compound	space group	functional	result
LiFeBO₃	P1	HSE06	computed E_g 3.34 eV
Y3Cu8Al3	Immm	r2SCAN	volume per atom 16.3 A^3/atom
TlGeI₃	Pnma	r2SCAN+rVV10 shifted to the HSE06 gap	RI (long-wavelength limit) 2.71; electronic contribution to the dielectric constant 7.37; refractive index at 589 nm 3.02; Δn(λ → ∞) 0.060; birefringence (λ = 589 nm) 0.084; direct-transition absorption onset at α = 1 × 10⁴ cm⁻¹ 2.66 eV
CuZnSe₂	Cm	r2SCAN	bare intraband plasma frequency ħω_p 3.22 eV; smallest principal Drude plasma energy ħω_p 2.61 eV; lowest plasmon energy 2.03 eV; photon-energy span of the clear window above the plasmon 0.10 eV; LSPR quality factor −ε′/ε″ (λ = 633 nm) 0.12; solar absorptance α_s (opaque) 56 %
MgSc2SnO6	R3	r2SCAN	volume per atom 11.5 A^3/atom
Mg6AlSn	Amm2	r2SCAN	Bader volume averaged over Mg sites 10.1 Å^3; Bader volume averaged over Al sites 43.1 Å^3; Bader volume averaged over Sn sites 48.2 Å^3
Sr2Cu3AuSn4	P-4m2	r2SCAN	ρ × λ (worst axis) 21.2 ×10⁻¹⁶ Ω m²
La3AgAl3	C2/m	r2SCAN	CIELAB lightness 81; CIELAB a* -1; CIE b* 0.00; chroma C* 1
Na₂BiSbO₄	C2	r2SCAN	electron band mass 0.41 mₑ
TeO3	Pnma	r2SCAN shifted to the HSE06 gap	direct-transition absorption onset at α = 1 × 10⁴ cm⁻¹ 3.41 eV; computed absorption onset energy minus bandgap 0.54 eV; direct-transition absorption onset at α = 10 × 10⁴ cm⁻¹ 3.80 eV; 589 nm absorption coefficient due to k-conserving transitions 0.00 per μm; ideal PCE at 0.5 μm absorber thickness (direct transitions only) 1.9 %
La₃PuO₆Cl₃	P2₁	r2SCAN+U	volume per atom 17.1 A^3/atom
Ca₃DySb₃	Cc	r2SCAN+rVV10	electron effective mass for density of states calculations 3.4 mₑ; N_c at room temperature 1.5e+20 per cm³; spacing of the two lowest CBs 0.00 eV; effective mass of holes 0.29 mₑ; effective hole mass for density of states calculations 0.36 mₑ; VB effective density of states at room temperature 5.4e+18 per cm³
Ba3SrS4	Cmmm	r2SCAN + SOC	SOC-induced valence-band spin splitting 0.00 meV; valence-band spin-splitting coefficient α 0.00 eV Å; spin splitting Δ_CB 0.00 meV; k-linear conduction-band spin-splitting coefficient 0.00 eV Å
PtAl₄Ge	P4/mmm	r2SCAN	real part of the dielectric function at 633 nm 15; dielectric loss factor ε″ at 633 nm wavelength 9.2
Y₄SbAs₂Te	P2/m	r2SCAN+rVV10	plasma energy ħω_p 3.61 eV; √⟨v_F²⟩ 7.49 ×10⁵ m/s; ρλ 28.4 ×10⁻¹⁶ Ω m²; minimum unscreened plasma frequency 3.42 eV; maximum plasma frequency 3.75 eV; ρλ product along the best axis 26.7 ×10⁻¹⁶ Ω m²
SmCo₂P₂	I4/mmm	r2SCAN	DOS(E_F) 0.39 per eV per atom
CaIrSn	P-62m	r2SCAN	hyperbolic bandwidth 0.00 eV; mean ε2 over 800–2500 nm (interband only, no Drude term) 40
La6Sb2AsSe3	C2/m	r2SCAN+rVV10	occupied Sb 5p band center relative to the Fermi level -2.36 eV; 4s orbital population per As atom (occupied states) 1.5; occupied As 4s band center relative to the Fermi level -10.58 eV; 4p orbital population per As atom (occupied states) 3.8; occupied As 4p band center relative to the Fermi level -2.61 eV; 4p orbital population per Se atom (occupied states) 4.5
Mg₃In₂S₆	R3	r2SCAN+rVV10	volume per atom 24.4 A^3/atom
C₁₆H₁₀O₂S	P1̄	r2SCAN+rVV10	2p orbital population per C atom (occupied states) 2.8; C 2p-band center vs. VBM (occupied states) -4.79 eV; 1s orbital population per H atom (occupied states) 0.7; H 1s-band center vs. VBM (occupied states) -5.64 eV; 2p orbital population per O atom (occupied states) 4.6; O 2p-band center vs. VBM (occupied states) -3.39 eV
C₆H₁₆Cu₂F₄N₂O₆P₂	P2₁/c	r2SCAN+rVV10	E_form -0.98 eV per atom
Ba₅GaBr₅	C2/m	r2SCAN+rVV10	ε″ (interband, 0.5 eV) 11; ε″ (interband, 0.75 eV) 8.4; ε″ (interband, 1 eV) 6.8; ε″ (interband, 1.25 eV) 5.9; ε″ (interband, 1.5 eV) 4.8; ε″ (interband, 2 eV) 3.5
Heusler ScPt₂In	-	r2SCAN	Pt–In nearest-neighbor distance 2.84 angstrom; Sc–Pt nearest-neighbor distance 2.84 angstrom
Pt2AuIn	I4/mmm	r2SCAN	ε″ (interband, 3 eV) 11; ε″ (interband, 5 eV) 6.1